{"formula": "GaAlIn2O6", "sg": "Cm, no. 8", "xc": "PBE", "remark": "doubtful: the cell and its end members may not have kept one structure", "ΔE_mix vs. Cm GaAl3O6 and Cm GaIn3O6 [meV atom⁻¹]": 61.33}